Task: estimate the DFT-r2SCAN result for an O atom (bonded to 2 In and 1 Ga; 3.19 Å from the defect) at interstitial H (charge -1; as H on metal; nearest metals Ga at 1.7 Å, In at 1.8 Å, Ga at 2.7 Å, In at 3.1 Å and Ga at 3.3 Å) in amorphous InGaO_x (In/Ga = 1/1) (remark: not checked against measurements; a learned potential made the glass; usually not the lowest form at this charge; includes a lasting rearrangement of the glass; without the cell's charged background, about 0.2 eV higher per unit of positive charge; with the core hole its sign may differ).
Answer: initial-state ΔBE(O 1s) vs. the O mean in the defect-free film -0.18 eV and initial-state O 1s core-level binding energy shift relative to the same atom in the defect-free structure 0.10 eV

Task: estimate the RPBE//r²SCAN+rVV10 result for tetragonal SrTiO$_3$(001) (SrO termination), clean at the outset, carrying 0.8 adsorbed HF per nm² (1.21 nm² surface cell).
Answer: modification-induced vacuum level shift, measured against the potential deep inside the slab 0.53 eV

Q: What does r²SCAN+rVV10 give for the reaction 1/2 O2(g) → O(surface) on initially bare 4H-SiC(11-20) after adsorption of 3.7 O per nm² (1.07 nm² surface cell) (remark: this method missed its lab check on metals; a lower structure may exist; a rebuilt layer, which a real surface needn't reach)?
A: The average reaction energy from zero to this coverage is -4.09 eV and the mean differential reaction energy over the coverage step from 0.9 per nm² to this coverage is -4.50 eV.

Q: What does RPBE give for an ordered alloy formed by replacing 1 out of every 16 W atoms with Sb in W (space group Im-3m) (charge-neutral W$_{15}$Sb cell with Pm-3m symmetry, uniaxial tensile loading along [100], all other stress components relaxed to zero)?
A: The true tensile stress σ at ε = 1% is 2.86 GPa, the true tensile stress σ at ε = 2.5% is 6.81 GPa, the true tensile stress σ at ε = 5% is 12.4 GPa, the true tensile stress σ at ε = 7.5% is 16.5 GPa, the true tensile stress σ at ε = 10% is 19.3 GPa and the true tensile stress σ at ε = 12.5% is 20.6 GPa.

Q: What does HSE06-D3(BJ)//r²SCAN+rVV10 give for the etch step (*Ge)Ge(OH)3 + H2O(g) + NH3(g) → *GeH + Ge(OH)4(g) + NH3(g) (H2O breaking the last Ge-Ge back bond, with NH3 as the proton's relay; once the site has reacted with 2 H2O) on Ge(111) with a single hydrogen atom chemisorbed on each first-layer germanium atom (1.25 nm² surface cell) (remark: r2SCAN+rVV10 missed its lab check on barriers; may include the relief of strain in an etched pit)?
A: The reverse barrier from the adsorbed products is 0.72 eV.

Task: estimate the DFT-r2SCAN result for a Zn atom (bonded to 5 O; to 4 O without the defect; 3.13 Å from the defect) at an O vacancy (charge +2; the missing O was bonded to 1 In and 3 Zn; nearest metals Zn at 2.2 Å, Zn at 2.2 Å, Zn at 2.3 Å, In at 2.4 Å and Zn at 3.0 Å) in non-crystalline In–Ga–Zn oxide with [In]:[Ga]:[Zn] = 1:3:6 (remark: such values missed their lab check; a learned potential made the glass; includes a lasting rearrangement of the glass).
Answer: ⁶⁷Zn quadrupolar coupling constant C_Q 23.7 MHz and EFG tensor asymmetry 0.81

Task: estimate the rev-vdW-DF2//r²SCAN+rVV10 result for the etch reaction GaF3(s) + N2H4(g) → GaF3(N2H4)(g) of GaF$_3$(s) (space group R-3c) (remark: only r2SCAN+rVV10 has a lab check's verdict).
Answer: total reaction energy per atom removed 0.63 eV

Task: estimate the DFT-HSE06 result for a pair made of Be on a lattice site and Sn on a lattice site in diamond (C) (charge -1, spin 1/2, about C3v symmetry, nucleus: C with 4 C at 1.52 to 1.54 Å, 3.51 Å from the atom with the most spin, mean of 3 alike).
Answer: ¹³C isotropic hyperfine parameter a$_{iso}$ 34.6 MHz, ¹³C anisotropic hyperfine parameter b (A∥ = a + 2b) 2.57 MHz, site spin magnetisation (Voronoi-cell integration) 0.024 electrons, spin-up minus spin-down s occupation in the atom's PAW sphere 0.005 electrons and net p-electron spin within the atom's projector augmented-wave sphere 0.012 electrons

Q: What does DFT-r2SCAN give for Zn$_2$SnO$_4$ (P$_{4122}$) doped to 1.5×10²¹ cm⁻³ with Ce on the Zn sublattice (6.25% of sites) (neutral dopants periodically arranged on sites of symmetry 2 with 4-fold oxygen coordination, undoped lattice constants from r2SCAN, SOC omitted) (remark: not checked against measurements)?
A: The ε$_F$ − ε$_c$ is 1.308 eV.

Task: estimate the LAK on r²SCAN geometries result for a Zn atom (bonded to 4 O; 3.82 Å from the defect) at an O vacancy (charge +2; the missing O was bonded to 3 In and 1 Zn; nearest metals Zn at 2.2 Å, In at 2.4 Å, In at 2.5 Å, In at 2.6 Å and In at 3.0 Å) in non-crystalline In–Ga–Zn oxide with [In]:[Ga]:[Zn] = 5:1:3 (remark: such values missed their lab check; a learned potential made the glass).
Answer: ⁶⁷Zn quadrupolar coupling constant C_Q -20.3 MHz

Task: estimate the r²SCAN with semicore states result for a Ga atom (bonded to 4 O at 1.82 to 1.90 Å) in non-crystalline In–Ga–Zn oxide with [In]:[Ga]:[Zn] = 2:1:3 (melt-quench model no. 6, without defects) (remark: such values missed their lab check; a learned potential made the glass).
Answer: gallium-71 quadrupolar coupling C_Q 22.1 MHz

Q: What does r²SCAN+rVV10 on rev-vdW-DF2 geometries give for an ordered monolayer of the amine C6H7N (R-NH2 → RNH2*, R = phenyl) on adsorbate-free monoclinic ZrO$_2$(001) surface (coverage 2.48 molecules nm⁻², 2 per surface cell) (remark: this kind of calculation missed its lab check; such changes were mostly too negative; the surface may rebuild to a lower form; includes a rearrangement of the surface)?
A: The vacuum level shift ΔE$_{vac}$ on coating, excluding band bending is -1.29 eV.

Task: estimate the scalar-relativistic CCSD(T) result for the La + Pb system (two neutral atoms in free space) (zero of energy at infinitely separated atoms, lowest electronic state obtained) (remark: not checked against measurements; lacks spin-orbit coupling, which matters here; less sure, as one determinant describes the pair poorly).
Answer: interaction energy at a separation of 2 Å 7.585 eV

Q: What does LAK on r²SCAN geometries give for an O atom (bonded to 3 In and 1 Zn at 2.09 to 2.46 Å) in amorphous In-Zn oxide (In:Zn = 2:1) (defect-free, quenched sample 7) (remark: such values missed their lab check; a learned potential made the glass)?
A: The ¹⁷O C_Q is 2.17 MHz.

Q: What does PBEsol on HSE06 geometries give for a pair made of a B-on-N antisite and a B-on-N antisite in h-BN (space group P6$_3$/mmc) (at the measured lattice, charge -1, spin 1/2, about Cs symmetry, nucleus: B with 4 B at 1.56 to 1.82 Å, part of the defect and with the most spin, mean of 2 alike)?
A: The ¹¹B isotropic HFCC is -5.23 MHz, the axial part b of the boron-11 hyperfine tensor (where A∥ = a + 2b) is 11.3 MHz, the ¹¹B nuclear quadrupole coupling eQV_zz/h is -2.63 MHz and the site spin magnetisation (Voronoi-cell integration) is 0.170 electrons.

Task: estimate the transition-state theory on r²SCAN+rVV10 result for the reaction P-O + CH3OH → P-OCH3 + H-O of one molecule with one P-O bond in B/P co-doped amorphous silica (3 B and 2 P per 14 Si, Si$_{28}$B$_6$P$_4$O$_{75}$ supercell) (at one 1.57 Å bond selected for low product energy, attacked P coordinated by 4 O, leaving O by 1 P and 1 Si, P–O–Si angle 151°) (remark: not checked against measurements; the glass is a bond-switching model; the highest of 2 saddles; the H passes by way of another atom; a higher saddle may lie on the way; no tunnelling or back reaction).
Answer: log10 of the pre-exponential factor in s⁻¹ at 25 °C, including the zero-point contribution 13.6, log10 of the pre-exponential factor in s⁻¹ at 400 °C, including the zero-point contribution 12.7 and log10 of the pre-exponential factor in s⁻¹ at 900 °C, including the zero-point contribution 12.5

Q: What does transition-state theory with Eckart tunneling on ωB97M-V//ωB97X-D3(BJ) give for the gas-phase conversion of Ta(NH$_2$)$_2$F$_3$ to Ta(NH$_2$)$_3$F$_2$ via protonolysis by NH$_3$ with release of HF (remark: this method missed its lab check on rates)?
A: The log10 of the high-pressure-limit rate constant (cm³ molecule⁻¹ s⁻¹) at 100 °C is -22.9, the log10 of the high-pressure-limit rate constant (cm³ molecule⁻¹ s⁻¹) at 200 °C is -20.9, the log10 of the high-pressure-limit rate constant (cm³ molecule⁻¹ s⁻¹) at 300 °C is -19.6 and the log10 of the high-pressure-limit rate constant (cm³ molecule⁻¹ s⁻¹) at 400 °C is -18.7.

Q: What does LAK on r²SCAN geometries give for ZnO (hexagonal, P63mc) with 2.78% As occupancy on the Zn site (1.2×10²¹ cm⁻³) (periodic array of neutral dopants, undoped r2SCAN lattice, site symmetry m, no SOC) (remark: not checked against measurements; another form is close in energy, and other methods may prefer it)?
A: The ε$_F$ − ε$_c$ is 0.963 eV.

Task: estimate the optB88-vdW//rev-vdW-DF2 result for the reaction Hf(cyclo[C(CH2)CHCHCHCH])(MeCp)* → Hf(MeCp)* + cyclo[C(CH2)CHCHCHCH]* on Hf/N-terminated HfN(100) (remark: the same calculation in rev-vdW-DF2 missed its lab check; an adsorbate's ring lies on the surface, and has nearly left its metal; the barrier may be far too high, as the path may not begin at the reactant's lowest pose; DFT didn't follow the whole path).
Answer: forward barrier E$_a$,fwd, referenced to the adsorbed reactant 1.42 eV

Q: What does PBEsol on r²SCAN+rVV10 geometries give for a (100)-oriented anatase TiO$_2$/HfO$_2$ superlattice (2 and 2 cation planes in turn, stress-free, space group Pmna, the ideal anatase cell's axes) (remark: not checked against measurements; functionals give different space groups)?
A: The average Born effective charge of O along the a axis is -2.95 e, the average Born effective charge of O along the b axis is -2.83 e and the Born effective charge along c averaged over all O ions is -2.63 e.

Q: What does rev-vdW-DF2 give for SiCl$_3$(ads) on NiSi$_2$(111) (Si-term., 3.5 CH$_3$/nm² preadsorbed) (surface cell area 1.15 nm²) (remark: this method missed its lab check on clean surfaces)?
A: The E$_f$ [HCl(g)/SiH$_4$(g)/H$_2$(g) reference] is -3.19 eV and the change in adsorption energy relative to the clean surface (positive = weaker binding) is 0.14 eV.

Task: estimate the HISS result for an O vacancy with added NH near the interface of amorphous SiO2 on amorphous InGaZnO4 (3.3 Å into the amorphous InGaZnO4 from interface 1) (remark: one site in one model; includes a wider rearrangement of the stack; a lower structure may be missing; the passivant doesn't stay bonded at the defect; an unsure charge correction; its depth differs with its charge; not checked against measurements).
Answer: binding energy relative to an isolated NH radical (positive if bound) with the Fermi level at the valence band maximum of amorphous InGaZnO$_4$ 9.52 eV and binding energy of NH relative to the free radical (Fermi energy at the centre of the band gap of amorphous InGaZnO$_4$, positive if favourable) 2.49 eV

Task: estimate the rev-vdW-DF2//r²SCAN+rVV10 result for the reaction GaCl3(g) + NH2* → NH(GaCl2)* + HCl(g) (exchange with a surface group; the two bonds swap partners) at a surface Al atom on otherwise clean AlN(10-10) (a neighbouring N bears H, 1.23 nm² cell) (remark: not checked against measurements; the reference surface relaxed to a lower form; the surface rearranged as it relaxed).
Answer: ΔE$_{ads}$ before reaction (negative if bound) -3.46 eV and energy of the separated products relative to the separated reactants -1.06 eV

Q: What does binary-encounter-Bethe (BEB) theory on G0W0 levels//ωB97X-D3(BJ) give for gaseous ZrOF (name: fluorooxozirconium) (remark: not checked against measurements)?
A: The total ionization cross section at an incident electron energy of 8 eV is 0.150 Å², the total ionization cross section at an incident electron energy of 10 eV is 0.558 Å², the total ionization cross section at an incident electron energy of 12 eV is 0.962 Å², the total ionization cross section at an incident electron energy of 15 eV is 1.93 Å², the total ionization cross section at an incident electron energy of 20 eV is 3.57 Å² and the total ionization cross section at an incident electron energy of 30 eV is 5.58 Å².